Computed values

When ordered Zn0.25Hg0.75S (P-43m) is calculated with PET-OMat-S (machine-learned potential), the ΔH_mix relative to HgS (F-43m) and ZnS (F-43m) is 11.96 meV per atom.